Computed values

DFT-r2SCAN run on Na3TeF (Pm-3m) (remark: without LO-TO splitting) finished: highest optical phonon frequency at Γ = 244 1/cm
DFT-PBEsol run on Mg2CdZnSe4 (P-4m2) finished: static dielectric constant = 8.8
DFT-r2SCAN run on SrNiSn3 (I4mm) finished: DOS near E_F (about ±0.2 eV) = 0.325 states/eV per atom, Drude plasma energy ħω_p averaged over directions = 4.288 eV, intraband plasma energy for polarisation parallel to the basal plane = 4.508 eV, Drude plasma energy ħω_p along the c axis = 3.809 eV, directionally averaged resistivity–mean free path product = 19.63 10⁻¹⁶ Ω m², basal-plane ρλ = 18.20 10⁻¹⁶ Ω m²
GFN1-xTB (tight binding) run on GeSi5 (I-4m2), -3% uniaxial deformation along [110], cell otherwise fixed finished: theoretical band gap = 0.22 eV